| formula | symmetry | functional | net magnetic moment μ [Bohr magnetons per atom] |
|---|---|---|---|
| LiBe2AlTe4 | Pc | r2SCAN | 0.0 |